At the TPSS level, HFeSe₂ [Cmcm] shows a D(E) averaged from about 0.2 eV below to about 0.2 eV above EF of 0.588 states/eV per atom, a spin polarisation near the Fermi level of -22.95 % and a largest atomic spin magnetic moment of 0.482 Bohr magnetons.
At the PBE level, PtNiGe₂ [Pmc2₁] (+3.6% (001) biaxial strain) shows a theoretical electronic band gap of 0.00 eV.
At the PBE+D3(BJ) level, WMoSe3Te [P3m1] (-0.8% uniaxial strain along [0001]) shows a harmonic average of the effective mass of holes over crystal directions of 1.005 m_0, a strain-induced change in total energy of 0.345 meV per atom and a uniaxial normal stress (compression negative) of -0.573 GPa.
At the PET-OMat-S (machine-learned potential) level, V₆PtSi [Pm3̄] (remark: without LO-TO splitting) shows a highest-frequency Γ mode without LO–TO splitting of 321 cm^-1.
According to SCAN, LuBi₂O₄Br [P4/mmm] (constrained to the NdBi₂O₄Br lattice) has a theoretical electronic band gap of 1.57 eV.
According to PBE+U, K₃FeSi₂O₇ [P6₃/mmc] has a largest atomic spin magnetic moment of 4.380 Bohr magnetons.
At the PBEsol level, Sc₂In₃AlN₆ [Pm] (uniaxially strained by -2% along [100]) shows an average electron effective mass of 0.49 m_0.
According to PBEsol, MnTe [Cmc21] has a net spin moment of 0.00 μB per atom.